crystal; symmetry; method; remark; magnetic moment [Bohr magnetons per atom]
hexagonal Li2Fe3Ni9Si4P3; #174; r2SCAN; -; 0.3
orthorhombic BaCu2Zn3; #63; r2SCAN; -; 0.0
tetragonal Cs2PdBr2Cl3; #139; HSEsol; -; 0.0
TiOF; P4/mmm; r2SCAN; the magnetic order is undecided; 0.0
tetragonal Mg2Pt2Sn; #127; r2SCAN; -; 0.0
Ba2CrSbO6; R3m; r2SCAN; -; 0.0
orthorhombic K3SbO4; #31; r2SCAN; -; 0.0
monoclinic TaIr2B2; #9; PBE; -; 0.0